DFT results

Calculations on the (10-10) FeCo5 surface (P-62m) (3.7 Å film) with r²SCAN yield a work function of 4.49 eV. With AM05, we obtain for a slab model of the (100) surface of Ti6RuFe (about 11 Å thick ({110} on the underlying tetragonal axes), with Ni for the outermost Fe) a work function of 3.50 eV. Calculations on the (100) Y3Pt surface (Pnma) (7.0 Å film) with SOGGA yield a work function of 2.46 eV. Calculations on the (11-20) Bi2Sb2Te3 surface (R-3m) (4.4 Å film) with PBEsol yield a work function of 4.03 eV. With PBEsol, we obtain for the (100) chromium(III) phosphide surface (I41md) (10.5 Å film) (remark: doubtful) a work function of 4.82 eV. Calculations on the (100) surface of Au4In (I4/m) (9.9 Å film) with r2SCAN+D3(BJ) yield a work function of 4.66 eV. Calculations on the (101) surface of SrNi2Ge2 (I4/mmm) (11.5 Å film) with vdW-DF2 yield a work function of 4.57 eV. With HSEsol, we obtain for the (100) surface of BaAg2Al2 (P4/nmm) (6.9 Å film) a work function of 3.17 eV. With PBEsol, we obtain for the (110) surface of MgLa2 (P4/mmm) (10.6 Å film) a work function of 3.14 eV. With BEEF-vdW, we obtain for the (10-11) Pt2NiIn4 surface (R-3m) (10.9 Å film) a work function of 4.24 eV. Calculations on the (11-20) ScHf2Zr4 surface (R-3m) (4.8 Å film) with r²SCAN yield a work function of 3.11 eV. Experiment gives Mo2C (phase not stated) a work function of 4.74 eV. With r²SCAN, we obtain for the (110) molybdenum hemicarbide surface (Pbcn) (11.1 Å film) a work function of 3.80 eV. Calculations on the (001) TaNi4P2 surface (P42/mnm) (5.2 Å film) with r2SCAN+rVV10 yield a work function of 4.83 eV. With optPBE-vdW, we obtain for a slab model of the (001) surface of MoPt6Ni5 (about 11 Å thick ({110} on the underlying tetragonal axes)) a work function of 5.36 eV. Calculations on a (100) film of Sc4FeCo3 (about 9 Å thick ({110} on the underlying cubic axes), with Ni for the outermost Co) with r²SCAN (remark: doubtful) yield a work function of 3.98 eV. With r²SCAN, we obtain for the (11-20) Hf2GaC surface (P63/mmc) (8.1 Å film) a work function of 3.16 eV. With vdW-DF3-opt1, we obtain for the (10-10) BaPt3 surface (R-3m) (7.9 Å film) a work function of 4.22 eV. With PBEsol, we obtain for the (110) surface of Y2NiZn (P4/mmm) (4.8 Å film) a work function of 3.21 eV. With LDA, we obtain for a slab model of the (110) surface of Y3Au2Zn (about 13 Å thick, with Ag for the outermost Au) a work function of 3.60 eV. With HSE06, we obtain for the (101) Ti4Ru5Al surface (P4/mmm) (6.0 Å film) a work function of 3.46 eV. Calculations on the (100) FePdP surface (P4/nmm) (9.0 Å film) with r2SCAN+rVV10 yield a work function of 4.95 eV. Calculations on the (110) CaHf4Zn5 surface (P4/mmm) (4.7 Å film) with HSEsol yield a work function of 3.87 eV. With HSE06, we obtain for the (001) NbSi surface (P213) (7.5 Å film) a work function of 3.98 eV. With LDA, we obtain for the (001) Ca5Pd2 surface (C2/c) (3.8 Å film) a work function of 2.92 eV.